Simulation summary

At the r2SCAN with spin–orbit coupling level, conduction electrons in AlTi4N3 MAX phase (remark: The undoped crystal's own electrons and holes change the coefficient by 10 μV/K or more up to 10²¹ per cm³ at 300 K, up to 10²¹ at 600 K and up to 10²¹ at 900 K, and the second set's often at heavier doping and lower temperature too. Those values hang on the overlap, and on giving electrons and holes the same relaxation time. r2SCAN can close a real gap. HSE06 gives these bands no gap) shows an absolute Seebeck coefficient S(T = 900 K) at doping level N = 1e+18 cm⁻³ of -42 uV/K, an absolute Seebeck coefficient S(T = 900 K) at doping level N = 1e+19 cm⁻³ of -42 uV/K, an absolute Seebeck coefficient S(T = 900 K) at doping level N = 1e+20 cm⁻³ of -44 uV/K and an absolute Seebeck coefficient S(T = 900 K) at doping level N = 1e+21 cm⁻³ of -59 uV/K.

At the r2SCAN with spin–orbit coupling level, positive charge carriers (holes) in BiCuOTe (P4/nmm) (remark: The undoped crystal's own electrons and holes change the coefficient by 10 μV/K or more up to 10²⁰ per cm³ at 300 K, up to 10²⁰ at 600 K and up to 10²¹ at 900 K, and the second set's often at heavier doping and lower temperature too. Those values, of which some even have their sign reversed, hang on the overlap, and on giving electrons and holes the same relaxation time. r2SCAN can close a real gap. HSE06 gives these bands a gap of 0.20 eV) shows a largest ratio of power factor to scattering time at 300 K with a thermopower of at least 100 μV/K in magnitude of 25 ×10¹⁰ W/(m K² s).